With DFT-HSE06, we obtain for Tl2GeSe3 (P-1) a calculated electronic band gap of 1.60 eV. In the lab, Tl2GeSe3 (P-1) shows a band gap of 1.7 eV (triclinic). Calculations on F₄Ga₂MnO₂ (P4₂/mnm) with DFT-r2SCAN yield a bulk modulus B_0 of 145 GPa. With r2SCAN with spin-orbit coupling, we obtain for BeCu₂SnTe₄ (I4̄) a linear spin-splitting coefficient at the conduction band minimum (r2SCAN) of 0.59 eV Å, a relative weight of the Rashba component in the r2SCAN conduction-band-edge spin texture of 66 %, a fraction of the CBM spin texture along a single axis (r2SCAN) of 79 %, a r2SCAN overall share of conduction-band-edge spins along a single axis of 44 % and a valley splitting energy at the top of the valence band with the r2SCAN meta-GGA of 0.000 meV. Calculations on BiSc₂Se (P6₃/mmc) with vdW-DF-cx yield a magnetization M of 0.00 μB per atom. Calculations on Au₃GaNa₄ (I4/mcm) with DFT-r2SCAN yield a mass density of 7.17 g/cm3, a formation energy ΔE_cp relative to the most competing phases of 15 meV per atom, an E_coh of 2.51 eV atom⁻¹ and a DOS at the Fermi level of 0.24 per eV per atom. With DFT-r2SCAN, we obtain for Cu₄MgSc₃ (P4/mmm) a magnetization M of 0.00 μB per atom. Calculations on Cu4Au3Al (P4/mmm) with DFT-r2SCAN yield a magnetization M of 0.00 μB per atom. With DFT-r2SCAN, we obtain for Ti3ZnO (Cmcm) a ρ(300 K) for 8 nm × 8 nm wire (r2SCAN, SOC-corrected where applicable) of 27.4 uOhm cm, a τ_Drude (300 K, r2SCAN, SOC-corrected where applicable) of 9.6 fs, a phonon-limited resistivity at 77 K from the Ziman formula (r2SCAN, including any spin-orbit correction) of 4.87 uOhm cm, a Drude plasma energy at the r2SCAN level, with any correction for the spin-orbit interaction of 3.37 eV, a relative temperature coefficient of the electron-phonon resistivity, d(ln ρ)/dT, at room temperature of 0.395 % per K and a resistivity anisotropy ρ_max/ρ_min (r2SCAN, with any spin-orbit correction) of 4.82.